DFT results

Formula  Case  Functional  Remark  PE vs. resting slab + distant projectile [eV]
clean monoclinic HfO2(-111) surface  one impact of a neutral 15 eV Ar atom, incident along the normal, aimed at a point 0.1 Å from the middle of the widest gap between the top atoms, on a line that passes 0.30 Å from O 2.0 Å below the top and 1.78 Å from Hf 1.5 Å below the top, slab at 0 K, at the moment of the greatest force on the projectile  r²SCAN  not checked against measurements; one trajectory, not a mean  10.24
rearranged form of amorphous SiO2 with F  one impact of a neutral 5 eV Cl atom, incident along the normal, aimed at a point 0.1 Å from the highest Si atom, on a line that passes 0.89 Å from F 0.8 Å above the top and 0.10 Å from Si 0.4 Å below the top, slab at 0 K, at the moment of the greatest force on the projectile  PBEsol on r2SCAN geometries  not checked against measurements; one trajectory, not a mean; a learned potential made the glass  1.29
clean Pt(111)  one impact of a neutral 6.8 eV Xe atom, polar angle of incidence 30°, impact parameters of 1.18 Å and 1.58 Å with respect to two first-layer Pt atoms, surface temperature 0 K, evaluated when the force on the projectile peaks  RPBE on r2SCAN geometries  not checked against measurements; one trajectory, not a mean  4.34
clean W(100)  one impact of a neutral 8 eV He atom, incident along the normal, on a line that passes 1.65 Å from W at the top and 1.80 Å from W at the top, slab at 0 K, at the moment of the greatest force on the projectile  r2SCAN+rVV10 on r2SCAN geometries  not checked against measurements; one trajectory, not a mean  7.43
dimerized Si(100) (2×1) with a single Br chemisorbed on every dimer atom  one impact of a neutral 25 eV Ar atom, incident along the normal, aimed at a point 0.1 Å from the highest Si atom, on a line that passes 0.77 Å from Br 2.1 Å above the top and 0.10 Å from Si at the top, slab at 0 K, at the moment of the greatest force on the projectile  r²SCAN  not checked against measurements; one trajectory, not a mean  14.56